DFT results

amorphous Si3N4 with surface densities of 4.3 NH2 and 4.3 NH per nm², HfCl4 adsorbed on a full inhibitor layer of pinacolborane (bound by HBpin + H* → BC6H12O2* + H2; 1.7 per nm²), less one molecule per cell,, supercell area 1.16 nm², p_gas = 10 Pa / transition-state theory on ωB97M-V//r2SCAN+rVV10 (remark: not checked against measurements; one patch of a glass that a learned potential made; the slab has a lower form; with estimated vibrations) / common logarithm of the fraction of sites occupied by the intact molecule at equilibrium at 250 °C, disregarding reactions: 0.0
amorphous HfO2 with 6.7 OH per nm², reaction O-H* + LaCp3 → O-La(C5H5)2* + CpH (LaCp3 = tris(cyclopentadienyl)lanthanum) at a full inhibitor layer of aniline (bound by aniline + OH* → C6H6N* + H2O; 4.2 per nm²), 1.19 nm² cell / ωB97M-V//r2SCAN+rVV10 (remark: not checked against measurements; a surface atom is drawn up, over an unknown barrier; one patch of a glass that a learned potential made) / ΔEr for forming the adsorbed products from the non-interacting reactants: 1.10 eV / E(separated products) − E(separated reactants): 1.55 eV
OH-terminated amorphous SiO2 (4.1 OH nm⁻²), reaction O-H* + MoCl5 → O-MoCl4* + HCl at a full inhibitor layer of (dimethylamino)dimethyl(octyl)silane (bound by SiMe2(nOct)(NMe2) + H* → SiC10H23* + C2H7N; 2.8 per nm²), less one molecule per cell,, supercell area 1.45 nm², p_gas = 10 Pa / transition-state theory on optB88-vdW//r2SCAN+rVV10 (remark: not checked against measurements; one patch of a glass that a learned potential made; the reference layer relaxed to a lower form; the slab has a lower form; with estimated vibrations) / log10(r_net / s⁻¹) per site at 250 °C, competing reactions neglected: -0.7 / log10(r_net / s⁻¹) per site at 400 °C, competing reactions neglected: -1.1 / log10(r_net / s⁻¹) per site at 550 °C, competing reactions neglected: -1.2
bare W(110), AlCl3 adsorbed on a full inhibitor layer of aniline (bound by aniline → C6H6N* + ½ H2; 2.7 per nm²), less one molecule per cell,, 1.48 nm² cell / optB88-vdW//r2SCAN+rVV10 (remark: not checked against measurements) / molecular ΔE_ads (negative for binding): -3.10 eV
pristine Ru(0001), reaction C11H19O2* + H2 → Hthd + H* at a full inhibitor layer of 2,2,6,6-tetramethyl-3,5-heptanedione (enol) (bound by Hthd → C11H19O2* + ½ H2; 1.9 per nm²), supercell area 1.57 nm², p_gas = 10 Pa / transition-state theory on r2SCAN+rVV10 (remark: this method missed its lab check on layers' densities and losses) / kB T² d ln k_des/dT for the gaseous product at 250 °C: 1.81 eV / base-10 logarithm of the Arrhenius A factor for release of the gaseous product from the surface, in s⁻¹, at 250 °C: 21.8 / base-10 logarithm of the product desorption rate constant in s⁻¹ at 250 °C: 4.3
bare TiN(100), reaction Ru(cymene)(chd) → Ru(chd)* + cymene* (Ru(cymene)(chd) = (1,3-cyclohexadiene)(p-cymene)ruthenium) at a full inhibitor layer of bis(dimethylamino)dimethylsilane (bound by SiMe2(NMe2)2 → SiC4H12N* + C2H6N*; 1.1 per nm²), 1.78 nm² cell, gas at 10 Pa / transition-state theory on optB88-vdW//r2SCAN+rVV10 (remark: not checked against measurements; from a constrained structure, not a true saddle; its electronic state is in doubt; the final products' energy is unknown; with estimated vibrations) / log10(r_net / s⁻¹) per site at 150 °C, competing reactions neglected: -51.0 / log10(r_net / s⁻¹) per site at 250 °C, competing reactions neglected: -41.8 / log10(r_net / s⁻¹) per site at 350 °C, competing reactions neglected: -35.4
pristine Cu(111), reaction C4H11O3Si* + H2 → Si(nBu)(OH)3 + H* at a full inhibitor layer of butyltrihydroxysilane (bound by Si(nBu)(OH)3 → SiC4H11O3* + ½ H2; 5.4 per nm²), supercell area 1.48 nm², p_gas = 10 Pa / transition-state theory on r2SCAN+rVV10 (remark: this method missed its lab check on layers' densities and losses; may be too slow, as its settled product isn't used; the reference surface relaxed to a lower form; the saddle may be that of another motion; the top comes before the co-reactant splits) / log10(k_−1/s⁻¹) for the reverse step at 250 °C: 6.3 / log10 of the reaction probability at 250 °C: -14.4
hydroxylated monoclinic ZrO2(-111), with 4.5 bridging OH per nm², carrying the product of O-H* + Mo(NtBu)2(NMe2)2 → O-Mo(NtBu)2(NMe2)* + HNMe2, reaction Mo(NtBu)2(NMe2)* + H2 → MoH(NtBu)(NHtBu)(NMe2)*, 1.33 nm² supercell / optB88-vdW//r2SCAN+rVV10 (remark: not checked against measurements) / activation barrier relative to the adsorbed state: 1.79 eV / saddle-point energy relative to the isolated reactants: 1.67 eV / ΔEr for forming the adsorbed products from the non-interacting reactants: 0.33 eV
w-CoO(0001) with a bridging OH density of 5.7 × 10¹⁴ cm⁻² (Co native oxide model), tricarbonyl(trimethylenemethane)ruthenium adsorbed on a full inhibitor layer of 3-hexyne (bound by hexyne + H* → C6H11*; 2.8 per nm²), 1.40 nm² supercell / r2SCAN+rVV10 / d_min(O_molecule–H_inhibitor): 2.45 angstrom / z-position of the precursor Ru relative to the top heavy atom of the undisturbed layer: 2.5 angstrom / total Bader charge of the adsorbed molecule: -0.01 e
wurtzite-phase ZnO(0001) hydroxylated to a coverage of 5.6 bridge-bonded OH per nm², reaction Mo(CO)6 → Mo(CO)5* + CO, supercell area 1.08 nm², p_gas = 10 Pa / transition-state theory on optB88-vdW//r2SCAN+rVV10 (remark: r2SCAN+rVV10 missed its lab check on sticking probabilities; the polar slab has an unscreened field) / Arrhenius parameter Ea for the rate constant from the adsorbed state at 250 °C: 0.86 eV / log10(k/s⁻¹) from the adsorbed state at 250 °C: 4.9 / log10(k_−1/s⁻¹) for the reverse step at 250 °C: 5.2 / log10 of the reaction probability at 250 °C: -7.6
bare Mo(110), reaction [C6H12BO2]* + MoCl5 → Cl* + [C6H12BO2]MoCl4* at a full inhibitor layer of pinacolborane (bound by HBpin → BC6H12O2* + ½ H2; 2.6 per nm²), 1.54 nm² cell, gas at 10 Pa / transition-state theory on r2SCAN+rVV10 (remark: not checked against measurements; each molecule is taken to wait as the bound ion; from a constrained structure, not a true saddle; the adsorbed precursor is ionized, so this holds only at about one per cell; the top is only an upper limit; the top may be a constrained point on the way into the layer; with estimated vibrations) / Arrhenius parameter Ea for the rate constant from the adsorbed state at 400 °C: 0.93 eV / log10 of the prefactor of the reaction from the adsorbed state in s⁻¹ at 400 °C: 12.4 / log10(k/s⁻¹) from the adsorbed state at 400 °C: 5.4
OH-terminated amorphous Ta2O5 (4.7 OH nm⁻²), reaction C2H5O* + H2 → EtOH + H* at a full inhibitor layer of ethanol (bound by EtOH + OH* → C2H5O* + H2O; 4.7 per nm²), supercell area 1.27 nm², p_gas = 10 Pa / transition-state theory on r2SCAN+rVV10 (remark: this method missed its lab check on layers' densities and losses; a higher saddle may lie on the way; an unconfirmed saddle; one patch of a glass that a learned potential made; the slab has a lower form; with estimated vibrations) / Arrhenius parameter Ea for the rate constant from the adsorbed state at 250 °C: 1.22 eV / log10 of the prefactor of the reaction from the adsorbed state in s⁻¹ at 250 °C: 11.7 / log10(k/s⁻¹) from the adsorbed state at 250 °C: 0.0 / log10 of the reaction probability at 250 °C: -17.2